Calculated properties

Crystal  Space group  Case  Method  Remark  Result
beta-gallium oxide  -  Pt on the Ga site, charge +1, on the Ga site with 6 O at 1.94 to 2.07 Å, atom: O with 2 Ga at 1.86 to 1.97 Å and 1 Pt at 2.01 Å, 2.0 Å from the defect  r2SCAN ΔSCF  such values missed their lab check  O 1s core-level shift relative to the same site in the perfect crystal 0.78 eV; O 1s binding energy minus its site-averaged value in the defect-free lattice 0.55 eV; initial-state term of ΔEB(O 1s) (defective minus perfect crystal, same site) 1.12 eV; screening contribution to the O 1s binding-energy shift with respect to the corresponding site in the pristine crystal -0.34 eV
sphalerite-structure AlN:(Ga,La) with 4.17 at.% Ga and 4.17 at.% La relative to all cations  -  stress-free, one quasi-random Al44Ga2La2N48 cell  DFT-PBEsol  not checked against measurements  cell parameter a 4.429 Å
SiH3I on the Sc/Si-terminated ScSi(010) surface (c < a < b setting)  -  -  rev-vdW-DF2  this method missed its lab check on binding energies; a pose with a barely broken bond is lower; some starts fell apart, so it may be short-lived  G_ads (harmonic), 10 Pa, 200 °C -0.70 eV; G_ads (harmonic), 10 Pa, 300 °C -0.46 eV; G_ads (harmonic), 10 Pa, 400 °C -0.21 eV
α-cristobalite SiO2(101) with 4.9 single silanols per nm²  -  band of the Si-O stretch of OH bonded to Si (mixed with the bend of OH bonded to Si; motion of the slab's own bonds; one mode per cell) at the reacting site before the step Hf-O-H* + Ti(OMe)4 → Hf-O-Ti(OMe)3* + MeOH (earlier: HfCl4 binds at O-H and loses Cl as HCl, then H2O replaces the grafted group's Cl with OH, releasing HCl (three times)), 1.6 nm² cell  DFT-PBEsol  such values missed their lab check in r2SCAN+rVV10  harmonic frequency ω 940 cm⁻¹
TiB2  P6/mmm  In on Ti's site  PBEsol on r2SCAN geometries  not checked against measurements; may not be converged with the cell's size  heat of solution of indium (references: bulk In and bulk Ti) 6.93 eV
underdense amorphous InGaZnO4 of density 5.53 g/cm³  -  H atom (of a hydroxyl; nearest O at 0.968 and 2.40 Å; its O has In at 2.09 Å (which has 5 O), In at 2.18 Å (5 O)) at interstitial H (charge +1; as a hydroxyl; nearest metals In at 2.5 Å, In at 2.6 Å, Ga at 2.9 Å, In at 3.2 Å and In at 3.5 Å)  DFT (r2SCAN)  such values missed their lab check, which had only other elements; a learned potential made the glass  nuclear quadrupole coupling constant C_Q of ²H 0.295 MHz; quadrupolar asymmetry parameter ηQ 0.09
w-aluminum nitride  -  K on the Al site, charge -1, spin 1/2, about Cs symmetry, nucleus: Al with 4 N at 1.87 to 1.90 Å, 4.48 Å from the atom with the most spin, mean of 2 alike  r2SCAN on HSE06 geometries  -  N↑ − N↓ in the atom's Voronoi cell 0.005 electrons
H at an interstitial site of a-InGaSnZnO (In:Ga:Sn:Zn = 2:1:1:2)  -  mean over samples  DFT (r2SCAN)  a learned potential made the glass; not checked against measurements; the RPA puts such levels lower in energy; some of its traps are shallow in r2SCAN, and may ionise in a larger cell  trap depth below EC of the (+1/-1) level, with the energetically preferred site taken for each charge -0.91 eV